{"compound": "Dy2InGe2", "space_group": "#127", "method": "DFT (r2SCAN)", "reflectance (λ = 450 nm) [%]": 53, "reflectance (λ = 550 nm) [%]": 50, "reflectance (λ = 633 nm) [%]": 59, "reflectance (λ = 650 nm) [%]": 59}
{"compound": "ScMg3", "space_group": "#123", "method": "DFT (r2SCAN)", "shear modulus μ [GPa]": 23.3, "Young's modulus E [GPa]": 59.4, "Poisson ratio": 0.27, "density [g/cc]": 2.13, "incompressibility K [GPa]": 43.7, "elastic anisotropy index Aᵁ": 5.1}
{"compound": "Ac3Pa2N5S2", "space_group": "#139", "method": "r2SCAN shifted to the HSE06 gap", "refractive index for 589 nm light polarised normal to the c axis": 2.77, "n_c(589 nm)": 2.70}
{"compound": "La3Ir3Ga", "space_group": "#63", "method": "DFT (r2SCAN)", "E_form [eV/atom]": -0.80}
{"compound": "TlAsBr3", "space_group": "C2/m", "method": "hybrid DFT (HSE06)", "calculated VBM–CBM gap [eV]": 2.67}
{"compound": "SrPdCu2Ga", "space_group": "#44", "method": "DFT (r2SCAN)", "absorption cross section per unit volume of a small sphere in water from 400 to 700 nm [μm²/μm³]": 28, "absorption cross section per unit volume of a small sphere in water from 700 to 1350 nm [μm²/μm³]": 4.6}
{"compound": "GaBF4", "space_group": "#62", "method": "DFT (r2SCAN)", "electron effective mass m* [m_0]": 0.93}
{"compound": "CaAs", "space_group": "P-62m", "method": "r2SCAN+rVV10", "per-atom electron population of the occupied As(4s) states": 1.8, "occupied As 4s band centre relative to the VBM [eV]": -10.50, "per-atom electron population of the occupied As(4p) states": 4.5, "occupied As 4p band centre relative to the VBM [eV]": -2.38}
{"compound": "BP", "space_group": "#166", "method": "DFT (r2SCAN)", "electron effective mass m* [m_0]": 0.34, "experimental value": "BP (zincblende, F-43m): electron mass 0.67 m_e (300 K)"}
{"compound": "ZrPtAu", "space_group": "Cmcm", "method": "DFT (r2SCAN)", "shear modulus μ [GPa]": 68.5, "Young's modulus E [GPa]": 182, "Poisson ratio": 0.33, "density [g/cc]": 14.8, "incompressibility K [GPa]": 181, "elastic anisotropy index Aᵁ": 0.88}
{"compound": "Pt4Sn12Bi", "space_group": "#204", "method": "DFT (r2SCAN)", "absorption cross section per unit volume of a small sphere in water from 400 to 700 nm [μm²/μm³]": 14, "absorption cross section per unit volume of a small sphere in water from 700 to 1350 nm [μm²/μm³]": 2.8}
{"compound": "WMoCo", "space_group": "#70", "method": "DFT (r2SCAN)", "density of states at the Fermi energy [per eV per atom]": 0.68}
{"compound": "C10H9N3O3", "space_group": "P-1", "method": "r2SCAN with spin–orbit coupling", "energy separation of the spin-split valence bands [meV]": 0.00, "valence-band spin-splitting strength α_v [eV Å]": 0.00, "spin splitting Δ_CB [meV]": 0.00, "spin-splitting coefficient α_CB [eV Å]": 0.00}
{"compound": "K2TlAgF6", "space_group": "#14", "method": "DFT (r2SCAN)", "volume per atom [Å³/atom]": 17.2}
{"compound": "K2Ag2BaCl6", "space_group": "#12", "method": "r2SCAN+rVV10", "electron effective mass m* [m_0]": 0.52}
{"compound": "V2NiCu", "space_group": "P4/mmm", "method": "DFT (r2SCAN)", "worst-axis ρ_0λ [×10⁻¹⁶ Ω m²]": 12.1}
{"compound": "NbRuPd2", "space_group": "P4/mmm", "method": "DFT (r2SCAN)", "EFG V_zz (Nb) [×10²¹ V/m²]": 0.97, "niobium electric field gradient (EFG) asymmetry parameter": 0.00, "absolute value of eQV_zz/h at the niobium nucleus [MHz]": 7.47, "highest zero-field quadrupole resonance frequency of the Nb nuclei [MHz]": 1.25, "EFG V_zz (Ru) [×10²¹ V/m²]": -5.02, "ruthenium electric field gradient (EFG) asymmetry parameter": 0.00}
{"compound": "double perovskite Cs2NaScCl6", "space_group": "#225", "method": "r2SCAN+rVV10", "mean Cs Bader volume [Å³]": 36.6, "mean Na Bader volume [Å³]": 8.7, "mean Sc Bader volume [Å³]": 9.5, "mean Cl Bader volume [Å³]": 31.7}
{"compound": "In2Se", "space_group": "#12", "method": "r2SCAN+rVV10", "imaginary part of the interband dielectric function at 3 eV": 20, "imaginary part of the interband dielectric function at 5 eV": 4.6}
{"compound": "Y3RhPt2InSn2", "space_group": "#38", "method": "DFT (r2SCAN)", "bulk modulus K [GPa]": 115}
{"compound": "VSi2O6", "space_group": "C2/c", "method": "r2SCAN+U", "mean V Bader volume [Å³]": 6.9, "mean Si Bader volume [Å³]": 2.7, "mean O Bader volume [Å³]": 14.9}
{"compound": "BaMg2(PO4)2", "space_group": "P-3", "method": "r2SCAN with spin–orbit coupling", "energy separation of the spin-split valence bands [meV]": 0.00, "valence-band spin-splitting strength α_v [eV Å]": 0.00, "spin splitting Δ_CB [meV]": 0.00, "spin-splitting coefficient α_CB [eV Å]": 0.00}
{"compound": "Sc10B2Cl15", "space_group": "P-1", "method": "DFT (r2SCAN)", "EFG V_zz (B) [×10²¹ V/m²]": 0.09, "boron electric field gradient (EFG) asymmetry parameter": 0.30, "absolute value of eQV_zz/h at the boron nucleus [MHz]": 0.091, "highest zero-field quadrupole resonance frequency of the B nuclei [MHz]": 0.046}
{"compound": "LaCu2Si", "space_group": "#166", "method": "DFT (r2SCAN)", "mean La Bader volume [Å³]": 23.6, "mean Cu Bader volume [Å³]": 15.7, "mean Si Bader volume [Å³]": 19.2}